Relaxed structures from a DFT study of Bi on As's site at the As core of the 30° Shockley partial in GaAs (F-43m)

They can include metastable forms and reference structures, such as a clean host or a free molecule. Learned potentials proposed many of the starting structures, and made any amorphous part.

The defect in the dipole's cell (As287BiGa288), relaxed in r2SCAN:
576
Lattice="21.4436 -19.6645 0.9696 20.3312 19.6645 -0.8532 0 0 16.0337" pbc="T T T"
As 12.493 9.41 -0.359
Ga 28.724 10.22 -0.283
As 17.201 6.137 -0.182
As 24.153 6.12 -0.151
Ga 26.459 6.933 -0.203
As 19.491 9.396 -0.162
As 26.427 9.384 -0.207
Ga 14.83 10.217 -0.232
Ga 21.807 10.207 -0.155
As 14.855 12.677 -0.204
As 21.916 2.851 -0.071
Ga 17.268 3.685 -0.117
Ga 24.221 3.669 -0.097
Ga 19.521 6.943 -0.149
As 21.805 12.662 -0.119
Ga 17.187 13.488 -0.13
Ga 24.114 13.477 -0.146
As 24.141 15.933 -0.073
Ga 22.031 0.399 0.046
As 17.249 15.943 -0.043
Ga 19.579 16.778 -0.015
As 12.985 -0.438 0.15
Ga 15.234 0.414 0.07
Ga 26.862 -2.858 0.237
Ga 12.984 -2.907 0.28
As 29.294 -6.934 0.401
As 31.642 -3.585 0.395
Ga 10.739 -6.318 0.486
Ga 31.623 -6.066 0.495
As 10.761 -3.912 0.497
As 8.394 -7.011 0.598
Ga 6.108 -2.902 0.72
Ga 33.998 -2.808 0.863
As 6.112 -0.422 0.912
Ga 3.875 0.441 0.997
As 41.216 -0.423 1.106
Ga 38.928 0.411 1.163
As 4.208 2.888 1.212
As 34.16 -0.366 1.281
Ga 6.56 3.718 1.285
As 6.628 6.168 1.378
Ga 34.488 3.744 1.507
As 34.528 6.185 1.537
Ga 8.981 6.934 1.556
Ga 11.328 10.258 1.618
As 11.425 2.806 1.683
As 32.189 2.994 1.676
As 13.689 6.13 1.721
Ga 29.909 6.992 1.673
As 29.893 9.431 1.697
Ga 13.744 3.674 1.794
As 27.623 6.132 1.792
Ga 16.018 6.946 1.805
As 16.001 9.402 1.786
As 22.963 9.389 1.844
Ga 18.326 10.213 1.84
Ga 25.272 10.2 1.806
As 25.263 12.651 1.838
As 9.572 -0.619 1.898
As 18.439 2.858 1.911
As 25.384 2.854 1.911
Ga 20.75 3.672 1.921
Ga 27.681 3.676 1.851
As 20.683 6.124 1.863
Ga 22.995 6.936 1.854
As 18.338 12.669 1.877
Ga 20.658 13.486 1.896
As 23.223 -0.42 2.048
As 30.042 -0.409 1.955
Ga 25.523 0.402 2.009
As 20.708 15.942 1.98
Ga 23.023 16.773 1.962
As 16.298 -0.415 2.124
Ga 11.76 0.395 2.098
Ga 18.591 0.41 2.074
As 18.726 -16.789 2.211
Ga 21.036 -15.957 2.179
As 21.046 -3.686 2.19
Ga 16.411 -2.869 2.217
Ga 23.357 -2.87 2.192
As 21.105 -13.502 2.253
Ga 16.498 -12.671 2.313
Ga 23.424 -12.682 2.264
As 16.503 -10.221 2.336
As 23.449 -10.226 2.29
Ga 18.811 -9.406 2.291
Ga 25.772 -9.41 2.334
As 18.79 -6.953 2.274
As 25.767 -6.954 2.306
Ga 21.102 -6.138 2.257
As 14.114 -3.701 2.302
As 28.052 -3.678 2.285
Ga 30.373 -2.821 2.321
Ga 14.157 -6.157 2.352
Ga 28.093 -6.134 2.378
Ga 9.556 -3.009 2.436
Ga 32.168 0.654 2.377
As 30.449 -10.255 2.483
Ga 11.881 -9.454 2.472
As 11.87 -7.015 2.506
As 32.793 -6.932 2.536
Ga 7.234 -6.203 2.617
As 7.25 -3.758 2.676
Ga 35.135 -6.149 2.759
As 35.189 -3.692 2.845
Ga 7.496 0.421 2.799
Ga 37.544 -2.89 2.94
As 2.807 -0.426 2.999
Ga 0.529 0.422 3.048
As 37.786 -0.437 3.15
Ga 35.504 0.363 3.246
As 7.785 2.842 3.265
As 35.615 2.852 3.461
Ga 10.163 3.591 3.606
As 10.162 6.076 3.594
Ga 33.381 6.981 3.563
As 12.494 9.407 3.649
Ga 31.084 3.845 3.691
As 31.051 6.259 3.681
Ga 12.492 6.933 3.699
Ga 28.738 10.222 3.721
As 14.93 2.853 3.843
As 28.842 2.859 3.842
As 17.192 6.126 3.826
Ga 26.467 6.947 3.801
As 19.491 9.394 3.845
As 26.434 9.398 3.799
Ga 14.826 10.221 3.778
As 14.846 12.683 3.807
As 21.922 2.854 3.934
Ga 17.256 3.672 3.894
Ga 24.223 3.671 3.909
As 24.162 6.124 3.855
Ga 19.514 6.939 3.859
Ga 21.808 10.21 3.853
As 21.817 12.666 3.887
Ga 17.178 13.488 3.884
Ga 24.13 13.486 3.86
As 24.179 15.946 3.935
Ga 22.07 0.404 4.044
Ga 28.914 0.379 3.98
As 17.232 15.943 3.977
Ga 19.559 16.775 3.998
As 19.778 -0.418 4.067
As 26.63 -0.423 4.057
Ga 15.075 0.409 4.094
As 22.176 -16.781 4.179
Ga 17.575 -15.965 4.233
Ga 24.504 -15.948 4.191
As 17.581 -3.692 4.217
As 24.532 -3.691 4.22
Ga 19.882 -2.869 4.185
As 12.757 -0.436 4.205
As 17.639 -13.506 4.3
As 24.58 -13.493 4.273
Ga 19.948 -12.684 4.266
Ga 26.909 -12.671 4.341
As 19.966 -10.227 4.292
Ga 22.281 -9.41 4.291
As 15.33 -6.964 4.339
As 22.267 -6.956 4.271
Ga 17.634 -6.143 4.28
Ga 24.586 -6.143 4.295
Ga 12.945 -2.886 4.302
Ga 26.85 -2.866 4.253
As 13.054 -10.25 4.442
As 26.947 -10.213 4.355
Ga 15.35 -9.413 4.351
As 29.298 -6.932 4.409
As 31.658 -3.583 4.4
Ga 29.284 -9.404 4.46
Ga 10.678 -6.155 4.495
Ga 31.628 -6.065 4.501
As 10.647 -3.68 4.511
As 8.386 -6.995 4.607
Ga 6.166 -2.902 4.728
As 6.392 -0.435 4.843
Ga 34.038 -2.846 4.855
Ga 32.253 0.647 4.86
Ga 4.073 0.421 4.954
As 41.14 -0.425 5.139
Ga 38.855 0.415 5.209
As 4.242 2.878 5.208
As 34.375 -0.433 5.276
Ga 6.591 3.684 5.268
As 6.643 6.145 5.37
Ga 34.51 3.746 5.485
As 34.538 6.184 5.544
As 32.227 2.972 5.639
Ga 8.985 6.933 5.558
Ga 11.327 10.257 5.625
As 11.384 2.784 5.709
As 13.677 6.113 5.733
Ga 29.904 7.003 5.711
As 29.891 9.44 5.716
Ga 13.724 3.649 5.812
Ga 27.673 3.682 5.829
As 27.619 6.137 5.8
Ga 16.01 6.936 5.814
As 15.998 9.394 5.791
Ga 18.325 10.207 5.846
Ga 25.271 10.196 5.815
As 30.243 -0.352 5.949
As 18.443 2.857 5.915
As 25.378 2.855 5.92
Ga 20.754 3.672 5.927
As 20.684 6.123 5.869
Ga 22.996 6.935 5.859
As 22.962 9.387 5.852
As 25.258 12.647 5.852
As 18.342 12.664 5.88
Ga 20.662 13.486 5.899
Ga 18.605 0.409 6.043
Ga 25.489 0.402 6.048
As 20.715 15.942 5.978
Ga 23.029 16.781 5.956
As 16.317 -0.422 6.064
As 23.201 -0.423 6.075
As 18.711 -16.787 6.225
Ga 21.026 -15.954 6.193
As 21.044 -3.688 6.204
Ga 16.417 -2.875 6.21
Ga 23.354 -2.872 6.204
As 21.098 -13.499 6.264
Ga 16.504 -12.669 6.318
Ga 23.417 -12.674 6.275
As 16.506 -10.219 6.347
As 23.449 -10.219 6.3
Ga 18.813 -9.406 6.302
Ga 25.774 -9.401 6.347
As 18.791 -6.954 6.287
As 25.774 -6.944 6.316
Ga 14.165 -6.166 6.346
Ga 21.101 -6.139 6.269
As 14.126 -3.713 6.285
As 28.075 -3.659 6.289
Ga 30.401 -2.784 6.32
Ga 11.628 0.382 6.267
Ga 11.88 -9.453 6.444
As 11.872 -7.014 6.441
Ga 28.104 -6.119 6.384
As 30.449 -10.256 6.49
As 32.788 -6.932 6.547
Ga 7.229 -6.214 6.636
Ga 9.527 -3.01 6.627
As 7.227 -3.773 6.72
Ga 35.128 -6.148 6.778
As 35.172 -3.689 6.88
As 2.859 -0.416 6.926
Ga 37.522 -2.879 6.96
Ga 0.571 0.423 6.999
Ga 7.347 0.434 6.962
As 37.695 -0.42 7.205
As 9.517 -0.616 7.266
Ga 35.403 0.442 7.337
As 7.756 2.856 7.293
As 35.597 2.899 7.483
Ga 10.148 3.606 7.626
As 10.154 6.085 7.604
Ga 33.375 6.982 7.566
Ga 31.086 3.725 7.676
As 31.071 6.176 7.678
Ga 12.489 6.935 7.707
As 12.494 9.408 7.656
Ga 28.725 10.222 7.732
As 14.953 2.853 7.848
As 28.814 2.883 7.84
As 17.198 6.133 7.833
Ga 26.46 6.935 7.812
As 26.428 9.387 7.809
Ga 14.829 10.216 7.784
As 14.854 12.676 7.812
Ga 29.001 0.439 7.914
As 21.918 2.852 7.944
Ga 17.266 3.682 7.897
Ga 24.222 3.67 7.919
As 24.154 6.122 7.865
Ga 19.519 6.942 7.866
As 19.49 9.395 7.854
Ga 21.807 10.207 7.86
As 21.806 12.662 7.897
Ga 17.185 13.487 7.886
Ga 24.116 13.477 7.869
As 24.137 15.932 7.945
As 26.702 -0.41 8.034
As 17.247 15.942 7.972
Ga 19.576 16.777 7.999
As 12.976 -0.459 8.15
As 19.74 -0.417 8.078
Ga 15.222 0.414 8.066
Ga 22.037 0.4 8.061
As 22.188 -16.782 8.177
Ga 17.574 -15.959 8.249
Ga 24.517 -15.952 8.188
As 17.569 -3.689 8.226
As 24.542 -3.682 8.226
Ga 19.873 -2.868 8.194
As 17.637 -13.501 8.312
As 24.585 -13.497 8.272
Ga 19.946 -12.681 8.277
Ga 26.919 -12.69 8.337
As 19.968 -10.225 8.302
Ga 22.283 -9.406 8.301
As 15.32 -6.965 8.349
As 22.272 -6.952 8.28
Ga 17.625 -6.142 8.289
Ga 24.591 -6.135 8.303
Ga 12.992 -2.921 8.302
Ga 26.862 -2.858 8.254
As 13.036 -10.236 8.442
As 26.949 -10.226 8.359
Ga 15.341 -9.417 8.36
As 29.293 -6.934 8.418
As 31.642 -3.585 8.412
Ga 29.282 -9.407 8.466
Ga 10.733 -6.312 8.486
Ga 31.622 -6.066 8.512
As 10.762 -3.901 8.491
As 8.393 -7.008 8.616
Ga 6.1 -2.9 8.742
Ga 33.998 -2.808 8.879
As 6.136 -0.425 8.89
Ga 3.896 0.446 8.991
As 41.206 -0.424 9.116
Ga 38.921 0.413 9.177
As 4.218 2.888 9.227
As 34.159 -0.367 9.299
Ga 6.582 3.69 9.29
As 6.635 6.149 9.388
Ga 34.488 3.744 9.525
As 34.527 6.185 9.555
Ga 8.981 6.937 9.571
Ga 11.328 10.258 9.633
As 11.433 2.813 9.692
As 32.189 2.993 9.693
As 13.692 6.133 9.737
Ga 29.91 6.99 9.689
As 29.894 9.428 9.71
As 9.586 -0.623 9.796
Ga 13.752 3.677 9.812
As 27.623 6.131 9.807
Ga 16.021 6.948 9.822
As 16.002 9.403 9.802
Ga 25.273 10.2 9.823
As 18.441 2.858 9.924
As 25.384 2.854 9.927
Ga 20.752 3.673 9.936
Ga 27.681 3.675 9.867
As 20.684 6.125 9.878
Ga 22.996 6.936 9.87
As 22.963 9.389 9.86
Ga 18.327 10.213 9.856
As 18.338 12.669 9.892
As 25.263 12.652 9.855
Ga 20.657 13.486 9.911
As 30.042 -0.409 9.973
Ga 25.523 0.402 10.027
As 20.703 15.941 9.996
Ga 23.017 16.772 9.977
As 16.306 -0.418 10.114
As 23.223 -0.419 10.066
Ga 11.775 0.4 10.077
Ga 18.597 0.41 10.078
As 18.724 -16.789 10.227
Ga 21.034 -15.955 10.194
As 21.046 -3.685 10.208
Ga 16.419 -2.871 10.23
Ga 23.358 -2.869 10.209
As 21.103 -13.501 10.27
Ga 16.497 -12.671 10.331
Ga 23.421 -12.68 10.279
As 23.448 -10.224 10.307
Ga 18.811 -9.406 10.309
Ga 25.771 -9.407 10.348
As 18.791 -6.954 10.292
As 25.766 -6.952 10.323
Ga 21.102 -6.138 10.275
As 14.127 -3.711 10.317
As 28.052 -3.678 10.302
Ga 30.373 -2.821 10.338
As 16.503 -10.221 10.353
Ga 14.165 -6.166 10.365
Ga 28.092 -6.133 10.395
Ga 9.557 -3.021 10.42
Ga 32.168 0.654 10.396
As 30.448 -10.253 10.499
Ga 11.884 -9.464 10.476
As 11.877 -7.027 10.496
As 32.792 -6.931 10.552
Ga 7.235 -6.203 10.637
As 7.249 -3.755 10.694
Ga 35.135 -6.148 10.774
Ga 7.486 0.423 10.776
As 35.189 -3.692 10.861
Ga 37.544 -2.89 10.956
As 2.8 -0.426 10.983
Ga 0.523 0.424 11.049
As 37.785 -0.437 11.167
Ga 35.503 0.364 11.264
As 7.802 2.836 11.286
As 35.614 2.853 11.479
Ga 10.183 3.603 11.617
As 10.166 6.085 11.607
Ga 33.38 6.984 11.58
Ga 31.083 3.845 11.708
As 31.051 6.259 11.698
Ga 12.498 6.941 11.714
As 12.496 9.413 11.665
Ga 28.737 10.214 11.735
As 17.196 6.13 11.843
Ga 26.466 6.943 11.817
As 26.432 9.393 11.815
Ga 14.829 10.225 11.793
As 14.847 12.686 11.824
As 14.941 2.859 11.858
As 28.842 2.859 11.86
Ga 17.264 3.676 11.908
Ga 24.222 3.669 11.926
As 24.16 6.122 11.872
Ga 19.517 6.941 11.875
As 19.491 9.395 11.862
Ga 21.808 10.209 11.868
As 21.814 12.666 11.903
Ga 17.179 13.49 11.9
Ga 24.126 13.484 11.876
Ga 28.914 0.379 11.998
As 21.92 2.853 11.951
As 17.232 15.945 11.993
As 24.172 15.944 11.95
Ga 19.559 16.776 12.015
As 19.772 -0.417 12.081
As 26.629 -0.422 12.075
Ga 15.105 0.413 12.083
Ga 22.066 0.403 12.06
As 22.175 -16.781 12.191
Ga 24.502 -15.947 12.202
As 17.581 -3.69 12.235
As 24.532 -3.69 12.237
Ga 19.883 -2.868 12.202
As 12.801 -0.443 12.163
Ga 17.574 -15.964 12.25
As 17.638 -13.506 12.318
As 24.579 -13.492 12.286
Ga 19.947 -12.683 12.283
Ga 26.909 -12.671 12.343
As 19.965 -10.226 12.31
Ga 22.28 -9.409 12.308
As 22.266 -6.955 12.289
Ga 17.633 -6.142 12.297
Ga 24.586 -6.143 12.312
Ga 12.958 -2.899 12.315
Ga 26.849 -2.866 12.271
As 26.947 -10.213 12.365
Ga 15.35 -9.415 12.369
As 15.33 -6.966 12.358
As 29.298 -6.931 12.426
As 31.659 -3.583 12.417
As 13.052 -10.246 12.457
Ga 29.284 -9.403 12.476
Ga 10.689 -6.191 12.483
Ga 31.629 -6.065 12.518
As 10.667 -3.726 12.476
As 8.386 -7.004 12.621
Ga 6.159 -2.904 12.747
As 6.35 -0.427 12.825
Ga 34.039 -2.846 12.873
Ga 4.036 0.423 12.941
Ga 32.254 0.648 12.879
As 41.146 -0.424 13.151
Ga 38.859 0.415 13.224
As 4.234 2.879 13.219
As 34.376 -0.433 13.294
Ga 6.577 3.706 13.264
As 6.639 6.161 13.375
Ga 34.51 3.749 13.503
As 34.536 6.189 13.563
Ga 8.986 6.935 13.573
Ga 11.328 10.259 13.642
As 11.431 2.848 13.715
As 32.227 2.973 13.656
Ga 29.904 7.002 13.728
As 29.891 9.439 13.733
Ga 13.758 3.694 13.827
Ga 27.672 3.681 13.846
As 13.696 6.146 13.75
As 27.618 6.137 13.817
Ga 16.025 6.954 13.831
As 16.005 9.408 13.808
Ga 25.263 10.181 13.832
As 18.442 2.857 13.933
As 25.377 2.854 13.937
Ga 20.752 3.669 13.944
As 20.682 6.121 13.886
Ga 22.993 6.928 13.876
As 22.955 9.379 13.869
Ga 18.331 10.215 13.863
As 25.24 12.626 13.869
As 18.345 12.669 13.898
Ga 20.664 13.489 13.916
As 30.243 -0.352 13.966
As 20.715 15.945 13.995
Ga 23.029 16.784 13.974
As 16.311 -0.418 14.081
As 23.196 -0.423 14.093
Ga 18.601 0.408 14.06
Ga 25.485 0.401 14.065
As 18.712 -16.787 14.24
Ga 21.026 -15.954 14.207
As 21.041 -3.687 14.222
Ga 16.417 -2.87 14.227
Ga 23.352 -2.872 14.222
Ga 11.801 0.466 14.205
As 21.099 -13.499 14.28
Ga 16.503 -12.668 14.337
Ga 23.418 -12.674 14.29
As 23.449 -10.219 14.316
Ga 18.812 -9.405 14.32
As 18.788 -6.952 14.306
As 25.775 -6.944 14.332
Ga 21.1 -6.139 14.287
As 14.126 -3.711 14.305
As 28.076 -3.659 14.306
Ga 30.401 -2.784 14.337
As 16.504 -10.218 14.366
Ga 25.774 -9.402 14.36
Ga 14.162 -6.166 14.364
Ga 28.104 -6.119 14.402
As 30.451 -10.255 14.507
Ga 11.879 -9.451 14.462
As 11.867 -7.011 14.459
As 32.789 -6.931 14.564
Ga 9.535 -3.188 14.591
Ga 7.208 -6.249 14.651
As 7.205 -3.817 14.727
Ga 35.13 -6.146 14.795
As 35.174 -3.688 14.897
As 2.862 -0.413 14.944
Ga 37.524 -2.878 14.977
Ga 0.573 0.421 15.017
Ga 7.125 0.548 14.972
Bi 9.492 -0.579 15.139
As 37.701 -0.419 15.223
As 7.718 2.915 15.308
Ga 35.407 0.442 15.354
As 35.598 2.899 15.499
Ga 10.152 3.594 15.644
As 10.151 6.079 15.62
Ga 33.373 6.988 15.586
Ga 31.085 3.726 15.693
As 31.07 6.178 15.696
Ga 12.488 6.937 15.725
Ga 29 0.439 15.93
As 14.957 2.856 15.868
As 28.814 2.883 15.857
As 19.731 -0.416 16.1
As 26.701 -0.41 16.051
As 22.186 -16.783 16.192
Ga 24.513 -15.951 16.204
As 17.564 -3.685 16.246
As 24.542 -3.683 16.243
Ga 19.868 -2.867 16.212
Ga 17.576 -15.959 16.266
As 17.638 -13.502 16.329
As 24.584 -13.496 16.288
Ga 19.948 -12.681 16.294
As 19.969 -10.226 16.319
Ga 22.284 -9.407 16.317
As 22.272 -6.953 16.296
Ga 17.62 -6.139 16.307
Ga 24.592 -6.137 16.319
Ga 26.916 -12.686 16.352
As 26.949 -10.223 16.374
Ga 15.338 -9.413 16.379
As 15.314 -6.961 16.37
As 13.031 -10.227 16.466
Ga 29.283 -9.407 16.484
